## amorphous InGaZnO4 generated with a cooling rate of 270 K/ps, H atom (of a hydroxyl; nearest O at 0.967 and 2.49 Å; its O has Ga at 1.85 Å (which has 4 O), In at 2.21 Å (5 O)) at interstitial H (charge +1; as a hydroxyl; nearest metals Ga at 2.5 Å, In at 2.7 Å, Zn at 3.0 Å, In at 3.2 Å and Ga at 3.6 Å)
HSE06 on r2SCAN geometries results
remark: such values missed their lab check, which had only other elements; a learned potential made the glass
quadrupole coupling C_Q of ²H: 0.296 MHz
field-gradient asymmetry η: 0.07